Computed values

| Formula | Symmetry | System | Functional | Electronic density of states near the Fermi level (within about 0.4 eV) [states/eV per atom] |
|---|---|---|---|---|
| Ti5TaAl6 | Cmmm | - | r2SCAN+D3(BJ)-ATM | 0.702 |
| cubic UNi4Zn | F-43m | Mg substitutional on Zn (Mg_Zn), 1/4 substitution | HSE06 | 0.693 |